Computed values

According to r²SCAN+rVV10, tetragonal BPO4 (100) grown on tetragonal CuInS2 (110) has a work of separation W_sep of 0.219 J/m2, a minimum distance across the interface d_min of 2.56 Å and a potential step due to the interface dipole of -0.751 eV.
According to r²SCAN+rVV10, P-3m1 Pr2O3(0001) on F-43m BP(110), fit 3 has a work of separation W_sep of 1.15 J/m2, a minimum distance across the interface d_min of 1.42 Å and a potential step due to the interface dipole of -1.53 eV.
According to r²SCAN+rVV10, orthorhombic Te2SO7 (010) grown on cubic Ge (100) has a work of separation W_sep of 0.256 J/m2, a minimum distance across the interface d_min of 2.28 Å and a potential step due to the interface dipole of 0.0937 eV.
According to r²SCAN+rVV10, cubic K2PtCl6 (111) grown on hexagonal WSe2 (0001) has a work of separation W_sep of 0.296 J/m2, a minimum distance across the interface d_min of 3.69 Å and a potential step due to the interface dipole of 0.00528 eV.
According to r²SCAN+rVV10, monoclinic Co2Al9 (101) grown on hexagonal Ti (0001), coincidence cell 2 has a work of separation W_sep of 3.92 J/m2, a minimum distance across the interface d_min of 2.08 Å and an interfacial contact potential of -0.413 eV.
According to r²SCAN+rVV10, tetragonal In (110) grown on orthorhombic Ag2BaSnS4 (010), coincidence cell 3 has a minimum distance across the interface d_min of 2.69 Å and a potential step due to the interface dipole of -0.420 eV.
At the r²SCAN+rVV10 level, CuNbTe2 [P63mc] (partner: Mg(0001), face: (0 0 1)) shows a r2SCAN+rVV10 work of adhesion W_ad with Mg(0001) of 2.04 J/m2.
At the r²SCAN with HSE06 band edges level, Dy on AlAs(110) (remark: this method failed a lab check: a barrier's change between two contacts on one III–V crystal; this method failed a lab check: a barrier's change between two nitrides or other such compounds on Si or Ge; 4f levels left out) shows an n-type SBH of 0.811 eV and a p-type SBH of 1.18 eV.
According to HSE06 + SOC, the junction between ZnCdSe (12.5% Zn) and ZnCdSe (6.25% Zn) on a (001) Zn0.25Cd0.75Se substrate has a conduction-band offset (second layer minus the first layer) of -0.0407 eV, a valence-band offset (first layer minus the second layer) of -0.00434 eV, a calculated energy gap of the first layer of 1.44 eV and a calculated energy gap of the second layer of 1.39 eV.
According to r2SCAN, amorphous SiO2/HfO2 with a mixed-oxide dipole layer (75% Al, 25% Yb) (remark: a learned potential made the glass) has a thickness increase of 2.08 Å and an energy per cation relative to the crystalline oxide of 0.346 eV.
At the r²SCAN+rVV10 with HSE06 band edges level, F-43m ZnTe(110) on Pnma LaYO3(001) shows a valence-band offset (film minus the substrate) of 1.98 eV and a conduction-band offset (film minus the substrate) of -2.34 eV.
According to r²SCAN+rVV10, P21/c Ca3WO6(001) on I-42d CuGaS2(101) has a work of separation W_sep of 1.16 J/m2, a minimum distance across the interface d_min of 1.81 Å and a potential step due to the interface dipole of -2.77 eV.
According to r²SCAN+rVV10, hexagonal WC (11-20) grown on orthorhombic Cu2MgSiSe4 (010) has a minimum distance across the interface d_min of 1.91 Å and a potential step due to the interface dipole of -0.197 eV.
At the r²SCAN+rVV10 with HSE06 band edges level, I-42m Ag2BaGeS4(100) on Fd-3m Ge(111) shows a valence-band offset (film minus the substrate) of -0.825 eV and a conduction-band offset (film minus the substrate) of 0.130 eV.
At the r²SCAN+rVV10 with HSE06 band edges level, Fm-3m Mg2Si(110) on I-42d CuAlS2(110), fit 2 shows a valence-band offset (film minus the substrate) of 0.945 eV and a conduction-band offset (film minus the substrate) of -1.65 eV.
According to r²SCAN+rVV10, cubic ThO2 (110) grown on trigonal Si3N4 (10-10) has a work of separation W_sep of 2.25 J/m2, a minimum distance across the interface d_min of 1.63 Å and a potential step due to the interface dipole of -2.85 eV.
According to r²SCAN+rVV10 with HSE06 band edges, the rhombohedral InF3 (01-12)/trigonal Se (10-10) heterointerface, coincidence cell 2 has a valence-band offset (film minus the substrate) of -4.94 eV and a conduction-band offset (film minus the substrate) of -0.0768 eV.
According to r²SCAN+rVV10, F-43m InP(100) on I41/amd BaCu2O2(001) has a work of separation W_sep of 2.15 J/m2, a minimum distance across the interface d_min of 1.62 Å and a potential step due to the interface dipole of 3.36 eV.
At the r²SCAN+rVV10 level, a WSeS/Sb2Te3 heterobilayer shows a binding energy E_b of 15.7 meV Å⁻², an interlayer spacing of 3.51 Å and an interface dipole barrier of 0.0517 eV.
According to r²SCAN+rVV10, cubic ScPt3 (100) grown on monoclinic PbTi3O7 (001), coincidence cell 2 has a minimum distance across the interface d_min of 1.98 Å and a potential step due to the interface dipole of 0.956 eV.
According to r²SCAN+rVV10 with HSE06 band edges, the orthorhombic ZrO2 (210)/hexagonal ZnO (11-20) heterointerface has a valence-band offset (film minus the substrate) of -0.181 eV and a conduction-band offset (film minus the substrate) of 2.80 eV.
At the r²SCAN+rVV10 level, cubic Ag (111) grown on orthorhombic BiVO4 (001) shows a minimum distance across the interface d_min of 2.36 Å and a potential step due to the interface dipole of -0.726 eV.
At the r²SCAN+rVV10 with HSE06 band edges level, Fd-3m YPt2(110) on F-43m ZnS(110) (remark: this method failed a lab check: a barrier's change between two metals on one substrate) shows an n-type SBH of 1.46 eV and a p-type SBH of 1.95 eV.
At the r²SCAN+rVV10 with HSE06 band edges level, Pnma Sb2Se3(101) on P-43m Cu3TaS4(110) shows a valence-band offset (film minus the substrate) of -0.287 eV and a conduction-band offset (film minus the substrate) of -1.79 eV.
According to r²SCAN+rVV10, orthorhombic Ca3AsN (100) grown on tetragonal SnO2 (110) has a work of separation W_sep of 1.58 J/m2, a minimum distance across the interface d_min of 2.26 Å and a potential step due to the interface dipole of -3.63 eV.
According to r²SCAN+rVV10, Fm-3m NaCl(100) on R3m BaTiO3(11-20) has a work of separation W_sep of 0.530 J/m2, a minimum distance across the interface d_min of 2.27 Å and a potential step due to the interface dipole of -0.0166 eV.
According to a dielectric-dependent hybrid + SOC, the junction between BiGaO3 and KTaO3 on a (001) KTaO3 substrate has a valence-band offset (first layer minus the second layer) of 0.976 eV, a calculated energy gap of the first layer of 2.97 eV and a calculated energy gap of the second layer of 3.78 eV.
At the r²SCAN+rVV10 with HSE06 band edges level, the In (101)/YF3 (111) (β-YF3 structure) interface shows an n-type SBH of 3.79 eV.
According to r²SCAN+rVV10, hexagonal C (0001) grown on rhombohedral CsICl2 (11-20) has a minimum distance across the interface d_min of 3.61 Å and a potential step due to the interface dipole of -0.357 eV.
According to r²SCAN+rVV10, the In (101)/SrMoO4 (112) (scheelite structure) interface has an interfacial separation of 2.07 Å.
According to r²SCAN+rVV10 with HSE06 band edges, P63/mmc Sm(0001) on Pnma YF3(010) (remark: this method failed a lab check: a barrier's change between two metals on one substrate; 4f levels left out) has an n-type SBH of 2.43 eV and a p-type SBH of 7.89 eV.
At the r²SCAN+rVV10 level, tetragonal TaO2 (100) grown on hexagonal Li3P (10-10), coincidence cell 2 (remark: this method failed a lab check: work of separation) shows a work of separation W_sep of 1.14 J/m2.